{"formula": "c-CH2CH2CH2CH2CH2CH2CH2CH/Ir(111)", "xc": "RPBE//rev-vdW-DF2", "remark": "the same calculation in rev-vdW-DF2 missed its lab check", "formation energy (against CH4(g) and H2(g)) [eV]": 7.83}
{"formula": "CHCHCHC* → CCHCHC* + H* on Co(0001)", "xc": "RPBE//rev-vdW-DF2", "remark": "not checked against measurements", "reaction energy (each species adsorbed separately) [eV]": -0.03}
{"formula": "bare Mo(110)", "case": "surface Mo atom (bonded to H and 10 Mo; level with the adsorbate-free surface's top heavy atom; one of 2 alike) beside the adsorbed product of the step EtSH → SEt* + H* (EtSH dissociates at a bond to H), coverage 0.89 per nm²", "xc": "r2SCAN ΔSCF on r2SCAN+rVV10 geometries", "remark": "its lab check passed, but had no case like this; the product may have lower forms", "core-level Mo 3d5/2 binding energy (from the Fermi level, calibrated to one measured line) [eV]": 227.75, "core-level Mo 3d5/2 binding-energy shift (relative to the substrate's own line) [eV]": -0.15, "initial-state part of the Mo 3d5/2 shift (relative to the substrate's own line) [eV]": -0.01, "final-state (screening) part of the Mo 3d5/2 shift (relative to the substrate's own line) [eV]": -0.14}
{"formula": "amorphous In-Ga-Zn oxide (In:Ga:Zn = 1:3:2)", "case": "Ga atom (bonded to 4 O at 1.79 to 1.91 Å), defect-free, quenched sample 5", "xc": "LAK on r2SCAN geometries", "remark": "such values missed their lab check; a learned potential made the glass", "quadrupole coupling C_Q of ⁷¹Ga [MHz]": 22.5}
{"formula": "polar orthorhombic (Pca21) HfO2 with Fe on 12.5% of the cation sites and compensating vacancies on 3.12% of the O sites", "case": "stress-free, one quasi-random Hf28Fe4O62 cell, uniform polarization reversal with the polar and spacer layers swapping roles", "xc": "LDA", "remark": "not checked against measurements; an electronic state is unsure", "energy of the reversed state relative to the start, with the dopants left in place [meV per formula unit]": 46.4, "spontaneous polarization (half the charge switched along c) [μC/cm²]": 48.5}
{"formula": "non-crystalline In–Ga–Zn oxide with [In]:[Ga]:[Zn] = 3:1:2", "case": "O atom (bonded to 3 In and 1 Zn; 3.78 Å from the defect) at an O vacancy holding two H (charge +2; as one H on metal and a hydroxyl; the missing O was bonded to 2 In and 1 Ga; nearest metals Ga at 1.8 Å, In at 2.2 Å, In at 2.4 Å, Ga at 3.4 Å and Zn at 3.5 Å)", "xc": "r²SCAN", "remark": "not checked against measurements; a learned potential made the glass; without the cell's charged background, about 0.2 eV higher per unit of positive charge; with the core hole its sign may differ", "initial-state O 1s binding-energy shift (relative to its element's mean in the defect-free film) [eV]": 0.38, "initial-state O 1s binding-energy shift (relative to the same atom without the defect) [eV]": 0.00}
{"formula": "the gas-phase dissociation LiBr⁻ → Li⁻ + Br", "xc": "ωB97M-V//ωB97X-D3(BJ)", "remark": "not checked against measurements", "dissociation energy at 0 K [eV]": 4.21}
{"formula": "regular near-interfacial C-C bond in SiO2-on-4H-SiC model 4 (polar basal planes)", "case": "1.1 Å into the 4H-SiC from interface 1, the Si face, (0001), of 4H-SiC against SiO2, total charge 0, reaction: C-C + H2 → C-H + H-C", "xc": "HISS", "remark": "one path at one site in one model; not checked against measurements", "forward barrier [eV]": 3.53, "reverse barrier [eV]": 4.03, "reaction energy (final less initial state) [eV]": -0.50}
{"formula": "beta-trisilicon tetranitride", "case": "Os on the Si site (Os_Si), net spin 1 μB at charge +1 and 0 μB at charge 0", "xc": "r²SCAN", "remark": "such values missed their lab check", "relaxation energy (charge +1, from the geometry of charge 0) [eV]": 0.62, "Huang Rhys factor (charge +1, from the geometry of charge 0)": 13, "effective phonon energy (charge +1, along the +1/0 configuration coordinate) [meV]": 36, "relaxation energy (charge 0, from the geometry of charge +1) [eV]": 0.65, "Huang Rhys factor (charge 0, from the geometry of charge +1)": 13, "effective phonon energy (charge 0, along the +1/0 configuration coordinate) [meV]": 38}
{"formula": "a-SiCN:H with 39 at.% H (modeled as Si36N22C28H54)", "case": "reaction Si-N + H2 → Si-H + H-N of one molecule with one Si-N bond, at one 1.77 Å bond picked for a low product, with the attacked Si bonded to 1 H, 1 N and 2 C, and the leaving N to 1 H and 2 Si at angles of 114° and 121° to the bond", "xc": "transition-state theory on r2SCAN+rVV10", "remark": "not checked against measurements; the glass is a bond-switching model; no tunnelling or back reaction", "log10 of the prefactor in s⁻¹ (including the zero-point term, 900 °C)": 8.7}
{"formula": "low-cristobalite SiO2 (101) facet terminated by single silanols at 4.9/nm²", "case": "O atom (in C3H11HfO6Ti; bonded to Ti and Hf; accepting an H bond from O) of the adsorbed product of the step Hf-O-H* + Ti(OMe)4 → Hf-O-Ti(OMe)3* + MeOH (earlier: HfCl4 binds at O-H and loses Cl as HCl, then H2O replaces the grafted group's Cl with OH, releasing HCl (three times)), coverage 0.61 per nm²", "xc": "PBEsol ΔSCF on r2SCAN+rVV10 geometries", "remark": "its lab check passed, but had no case like this; the product may have lower forms", "core-level O 1s binding energy (from the vacuum level of the adsorbate-free surface, calibrated to one measured line) [eV]": 536.23, "core-level O 1s binding-energy shift (relative to the substrate's own line) [eV]": -1.71}
{"formula": "aqueous conversion of [Cu(C3H2O4)(OH)(H2O)2]⁻ (square pyramidal, doublet, ligand bound by 2 carboxyl O) to [Cu(C3H2O4)(OH)(H2O)]⁻ (square planar, doublet, ligand bound by 2 carboxyl O)", "case": "balanced by liquid water; ligand, in any protonation state: malonate", "xc": "ωB97M-V/SMD//B3LYP-D4 with no outer waters", "remark": "not checked against measurements", "standard Gibbs energy change at 25 °C [kJ/mol]": -1.3}